Calculated properties

formula & symmetry & method & result & experiment \\
\hline
platinous iodide (PtI2) & Pnma, #62 & r2SCAN+D4 & mass density 6.93 g/cm^3; E_hull (compound itself excluded from the hull) 53 meV atom⁻¹ & PtI2 (P21/c): density = 7.65 g/cm³ \\
BaLaIn2 & Imm2, #44 & r²SCAN & mass density 6.27 g/cm^3; E_hull (compound itself excluded from the hull) 43 meV atom⁻¹; atomisation energy per atom 3.26 eV/atom; total density of states (TDOS) at E_F 0.42 per eV per atom & - \\